Simulation summary

Al substituting for Zn in Zn2La (Fd-3m) (25% Al) was studied in DFT (PBE), where its lattice constant a equals 8.022 Å, its mean distance from the doped site to its 6 nearest neighbours equals 2.832 Å and its change in volume per atom equals 0.857 %.
Within DFT (PBEsol), ordered Ga₀.₅Al₀.₅As (P3m1) is found to have a lattice constant a of 4.000 Å, a lattice constant c of 6.587 Å, a density of 4.484 g/cm³, a mean distance to the nearest neighbour of 2.454 Å and a mean distance from As to its 4 nearest neighbours of 2.457 Å.
Pb substituting for Bi (site 2 of 3) in a sheet of Bi3SbS6 (1 in 6) was studied in DFT (PBEsol), where its lattice constant a equals 3.968 Å, its lattice constant b equals 6.852 Å, its height between the outermost atoms equals 6.598 Å, its mean distance from the doped site to its 6 nearest neighbours equals 2.894 Å and its change in area per atom equals 0.155 %.
HfZrNbN₃ (C2) was studied in DFT (PBEsol), where its lattice constant a equals 5.466 Å, its lattice constant b equals 9.535 Å, its lattice constant c equals 3.164 Å, its density equals 9.988 g/cm³, its mean distance to the nearest neighbour equals 2.213 Å and its mean distance from Nb to its 6 nearest neighbours equals 2.251 Å.
K substituting for Na (site 2 of 2) in Na2PS3 (C2/m) (1 in 12) was studied in r2SCAN meta-GGA, where its lattice constant a equals 6.774 Å, its lattice constant b equals 11.27 Å, its lattice constant c equals 7.660 Å, its mean distance from the doped site to its 6 nearest neighbours equals 3.045 Å and its change in volume per atom equals 2.861 %.
Within DFT (PBE), HfSnO4 (Pmn21) is found to have a lattice constant a of 3.230 Å, a lattice constant b of 9.700 Å and a lattice constant c of 4.850 Å.
A Zn atom occupying a Li lattice site in NaLiNb₂O₆ (R3) (1/4 substitution) was studied in DFT (PBEsol), where its lattice constant a equals 5.333 Å, its lattice constant c equals 13.76 Å, its mean distance from the doped site to its 6 nearest neighbours equals 2.194 Å and its change in volume per atom equals -0.355 %.
ordered Ge₀.₁Si₀.₉ (Cm) was studied in DFT (PBEsol), where its lattice constant a equals 6.684 Å, its lattice constant b equals 3.859 Å and its lattice constant c equals 15.89 Å.
Within r2SCAN meta-GGA, MgCd₄ZnSe₆ (Cm) is found to have a lattice constant a of 15.74 Å, a lattice constant b of 4.254 Å and a lattice constant c of 10.18 Å.
Within r2SCAN meta-GGA, a Sn atom occupying a Sb lattice site (site 2 of 2) in a sheet of BiSb₃O₄Br₄ (1/6 substitution) is found to have a lattice constant a of 5.412 Å, a height between the outermost atoms of 5.666 Å, a mean distance from the doped site to its 4 nearest neighbours of 2.213 Å and a change in area per atom of -0.081 %.
MgCd2Te3 (Cm) was studied in DFT (PBEsol), where its lattice constant a equals 7.928 Å, its lattice constant b equals 13.73 Å, its lattice constant c equals 4.584 Å, its density equals 5.155 g/cm³, its mean distance to the nearest neighbour equals 2.794 Å and its mean distance from Mg to its 4 nearest neighbours equals 2.785 Å.
Within DFT (PBE), an Ag atom occupying a Si lattice site in ordered Ge₀.₇₅Si₀.₂₅O₂ (Cmmm) (1/4 substitution) is found to have a lattice constant a of 6.334 Å, a lattice constant b of 6.321 Å, a lattice constant c of 5.754 Å, a mean distance from the doped site to its 6 nearest neighbours of 2.036 Å and a change in volume per atom of 3.289 %.
Within DFT (PBE), Al₅Sb₄Bi (I-4m2) is found to have a lattice constant a of 4.427 Å and a lattice constant c of 31.36 Å.
Within PBE+D3(BJ), SbTe (P-3m1) is found to have a lattice constant a of 4.295 Å and a lattice constant c of 23.34 Å. In the lab, it shows a = 4.26, c = 23.9 Å (BiSe type).
Within r2SCAN meta-GGA, a Pb atom occupying a Sn lattice site in half-Heusler ZrPtSn (1/16 substitution) is found to have a lattice constant a of 6.383 Å, a mean distance from the doped site to its 4 nearest neighbours of 2.814 Å and a change in volume per atom of 0.250 %.
A P atom occupying a C lattice site in Si₃CGe₂ (I-4m2) (1/5 substitution) was studied in DFT-LDA, where its lattice constant a equals 3.668 Å, its lattice constant c equals 15.43 Å, its mean distance from the doped site to its 4 nearest neighbours equals 2.413 Å and its change in volume per atom equals 3.403 %.